DFT results

Calculations on orthorhombic hafnium zirconium gallium antimonide (Hf₄Zr₂GaSb₂) (#38) with BEEF-vdW yield a formation enthalpy of -0.5 eV/atom. Calculations on tetragonal Zr-Co-Al compound Zr₂Co₂Al (#127) with SOGGA (remark: doubtful: it includes the strain energy of another functional's geometry) yield a formation enthalpy of -0.4 eV/atom. With DFT (LDA), we obtain for monoclinic cesium lead cadmium selenide (Cs₂PbCd₂Se₄) (#12) (remark: doubtful: it includes the strain energy of another functional's geometry) a formation enthalpy of -0.8 eV/atom. With SCAN+rVV10, we obtain for monoclinic Mg-Zn-In compound Mg₃ZnIn (#12) (remark: doubtful: it includes the strain energy of another functional's geometry) a formation enthalpy of -0.1 eV/atom.